DFT results

r2SCAN ΔSCF run on amorphous oxide of In and Ga in the atomic ratio 3:1, In atom (neighbours O at 2.07, 2.09, 2.27 and 2.31 Å; H at 1.80 Å; nearest metal In at 3.09 Å; 1.8 Å from the defect) at interstitial H (charge -1; as H on metal; nearest metals In at 1.8 Å, In at 2.0 Å, Ga at 2.9 Å, In at 3.1 Å and In at 3.3 Å) (remark: not checked against measurements; a learned potential made the glass; usually not the lowest form at this charge; without the cell's charged background, about 0.2 eV higher per unit of positive charge) finished: core-level In 3d binding-energy shift (relative to its element's mean in the defect-free film) = 0.22 eV
HSE06 ΔSCF on r2SCAN geometries run on amorphous oxide of In and Ga in the atomic ratio 2:1, In atom (with a share of the trapped electrons; neighbours O at 2.14, 2.24 and 2.30 Å; H at 2.10 Å; nearest metal Ga at 2.62 Å; 1.52 Å from the defect) at an O vacancy holding one H (charge -1; as H on metal; the missing O was bonded to 1 In and 2 Ga; nearest metals In at 1.5 Å, Ga at 2.1 Å, Ga at 2.1 Å, In at 3.2 Å and Ga at 3.4 Å) (remark: not checked against measurements; a learned potential made the glass; the structure isn't a minimum in HSE06; it may ionize in a larger cell; metals trap two of the electrons, and in HSE06 such forms are almost never as stable as charge +1; without the cell's charged background, about 0.2 eV higher per unit of positive charge) finished: core-level In 3d binding-energy shift (relative to its element's mean in the defect-free film) = -0.29 eV
HSE06 ΔSCF on r2SCAN geometries run on amorphous oxide of In and Zn in the atomic ratio 2:1, In atom (with a share of the trapped electrons; neighbours O at 2.21, 2.22, 2.25 and 2.36 Å; nearest metal Zn at 2.72 Å; 1.84 Å from the defect) at an O vacancy with one H 3.8 Å away (charge -1; as H on metal; the missing O was bonded to 3 In and 1 Zn; the metals nearest to the vacant site are Zn at 1.8 Å, In at 1.8 Å, In at 2.2 Å, Zn at 2.9 Å and In at 3.2 Å) (remark: not checked against measurements; a learned potential made the glass; it may ionize in a larger cell; metals trap two of the electrons, and in HSE06 such forms are almost never as stable as charge +1; without the cell's charged background, about 0.2 eV higher per unit of positive charge) finished: core-level In 3d binding-energy shift (relative to its element's mean in the defect-free film) = -0.26 eV
r2SCAN ΔSCF run on amorphous indium gallium zinc oxide with an atomic ratio of In:Ga:Zn = 1:3:6, In atom (neighbours O at 2.11, 2.16, 2.17, 2.17 and 2.30 Å; H at 1.82 Å; nearest metal Zn at 3.16 Å; 1.82 Å from the defect) at interstitial H (charge -1; as H on metal; nearest metals In at 1.8 Å, Zn at 1.9 Å, Zn at 2.5 Å, Zn at 3.0 Å and Zn at 3.0 Å) (remark: not checked against measurements; a learned potential made the glass; usually not the lowest form at this charge; without the cell's charged background, about 0.2 eV higher per unit of positive charge) finished: core-level In 3d binding-energy shift (relative to its element's mean in the defect-free film) = -0.67 eV